DFT results

Formula & Case & Theory & Remark & Change in the topmost interlayer distance, relative to its unrelaxed value [%] \\
\hline
CsCl-type NiAl(110) with a flat, clean surface & primitive surface cell & r²SCAN & - & -0.4 \\
Mo-terminated A15 Mo3Al(110) with a flat, clean surface & cut with its top layer 0.87 Å above the next (Al) layer, primitive surface cell & r²SCAN & - & -38.9 \\
Al-terminated C2/m Al8Mo3(100) with a flat, clean surface & cut with its top layer 0.37 Å above the next (Al) layer, termination variant 1, primitive surface cell, cell with β = 101° & r²SCAN & - & -57.3 \\
Nb-terminated A15 Nb3Al(110) with a flat, clean surface & cut with its top layer 0.92 Å above the next (Al) layer, primitive surface cell & r²SCAN & - & -14.9 \\
bare CsCl-type RuAl(211) with an atomically flat surface & primitive surface cell & r²SCAN & - & -11.6 \\
Ti-terminated L10 TiAl(001) with a flat, clean surface & primitive surface cell & r²SCAN & - & -4.8 \\
clean, flat bcc Mo(111) surface & primitive surface cell & r²SCAN & - & -20.6 \\
clean Al-terminated IrAl(100) surface (CsCl-type structure) & primitive surface cell & r²SCAN & - & -1.2 \\
bare MnP-type PdSi(010) with an atomically flat surface & primitive surface cell & r²SCAN & - & -8.8 \\
CsCl-type RhAl(110) with a flat, clean surface & 100 Å² surface cell & r²SCAN & - & -0.1 \\
Al-terminated D023 Al3Zr(001) with a flat, clean surface & cut with its top layer 2.14 Å above the next (Al/Zr) layer, primitive surface cell & r²SCAN & - & -3.8 \\
clean Si-terminated YSi(110) surface (CrB-type structure) & cut with its top layer 0.60 Å above the next (Si) layer, primitive surface cell & r²SCAN & - & -14.5 \\
clean Si-terminated NiSi(001) surface (MnP-type structure) & cut with its top layer 0.93 Å above the next (Si) layer, primitive surface cell & r²SCAN & - & -10.3 \\
fluorite CoSi2(110) with a flat, clean surface & 120 Å² surface cell & r²SCAN & the bare face reconstructs in this cell & -2.3 \\
clean, flat fcc Rh(511) surface & primitive surface cell & r²SCAN & - & -7.4 \\
Rh-terminated Pnma Rh2Si(001) with a flat, clean surface & cut with its top layer 0.66 Å above the next (Si) layer, primitive surface cell & r²SCAN & - & -10.6 \\
hcp Ru(11-21) with a flat, clean surface & primitive surface cell & r²SCAN & - & -14.4 \\
Si-terminated C49 TiSi$_2$(110) with a flat, clean surface & cut with its top layer 0.40 Å above the next (Si) layer, primitive surface cell & r²SCAN & - & -22.4 \\
clean Zr-terminated ZrSi(010) surface (CrB-type structure) & cut with its top layer 0.67 Å above the next (Si) layer, primitive surface cell & r²SCAN & - & -65.3 \\
bare MnP-type RhSi(010) with an atomically flat surface & 142 Å² surface cell & r²SCAN & - & -11.3 \\
Os2Al3-type Os2Al3(110) with a flat, clean surface & primitive surface cell & r²SCAN & - & 0.5 \\
clean, flat bcc W(110) surface & 114 Å² surface cell & r²SCAN & - & -3.6 \\
D022 Al3Hf(112) with a flat, clean surface & 116 Å² surface cell & r²SCAN & - & -0.9 \\
Al-terminated θ-CuAl2(110) with a flat, clean surface & cut with its top layer 0.77 Å above the next (Cu) layer, primitive surface cell & r²SCAN & - & -36.1 \\
Al-terminated P6322 Al$_5$W(10$\bar{1}$0) with a flat, clean surface & primitive surface cell & r²SCAN & - & -5.9 \\
Al/Nb-terminated D022 Al3Nb(001) with a flat, clean surface & primitive surface cell & r²SCAN & - & 1.3 \\
Al-terminated L12 Al3Sc(110) with a flat, clean surface & primitive surface cell & r²SCAN & - & -10.5 \\
fcc Al(100) with a flat, clean surface & 128 Å² surface cell & r²SCAN & - & 0.9 \\
Al-terminated B32 LiAl(111) with a flat, clean surface & cut with its top layer 0.92 Å above the next (Li) layer, primitive surface cell & r²SCAN & - & -2.0 \\
Si-terminated C40 NbSi2(10-11) with a flat, clean surface & cut with its top layer 0.67 Å above the next (Si) layer, primitive surface cell & r²SCAN & - & 12.4 \\
fcc Cu(221) with a flat, clean surface & primitive surface cell & r²SCAN & - & -14.2 \\
clean, flat fcc Ir(332) surface & primitive surface cell & r²SCAN & - & -11.6 \\